compound, space group, case, method, result, experiment
hexagonal SnMo4GeC2, #187, -, r²SCAN, E_f -0.05 eV/atom, -
Ti4N, Cmmm, -, LDA, mean atomic volume 13.8 A^3/atom, -
tetragonal Cd2GeTe4, #82, -, HSE06, lowest zone-center optical phonon frequency (negative if imaginary) 45.15 cm^-1, -
trigonal Cs3F2Br, #164, "biaxial ε∥ = -1.5%, (10-10) plane", PBEsol, computed minimum direct band gap 4.309 eV, -
Co2Al2Ge, P-3m1, -, BEEF-vdW, mean atomic volume 13.7 A^3/atom, -
rhombohedral ordered PbS0.25Te0.75, #160, -, DD-PBE0+SOC, computed band-gap energy 0.70 eV, -
D03 AlCu3, -, -, r²SCAN, unit-cell parameter a 5.782 Å; crystal density 7.477 g/cm3; mean nearest-neighbour (NN) spacing 2.504 Å, "a = 5.84 Å (β1, unstable phase, about 300 C)"
Pb3GeO8, R-3, -, HISS+SOC, CBM effective mass 0.15 m0, -